orthorhombic MgSiN2 | AM05 | computed largest energy gap near the Fermi level 4.128 eV | computed HOMO-LUMO gap 4.128 eV [observed: band gap = 5.6 eV (X-ray emission and absorption)]
HfZrSe4 (C2/m) | PET-MAD-S 1.6+D3(BJ) (machine-learned potential) | average volume per atom 25 Å3/atom